Calculated properties

- BVS4 (space group #82), Mo substituting for vanadium (Mo_V), 1/5 substitution: GGA-PBEsol (remark: doubtful: the moment doesn't fit the electron count, so bands are partly filled on this k-mesh) net spin magnetization integrated over the cell 0.556 Bohr magnetons, maximum atom-resolved spin moment 0.217 Bohr magnetons
- gallium sulfide GaS (space group #187), sheet, N = 3 layers: HSE06@PBE conduction band minimum below the vacuum level 3.73 eV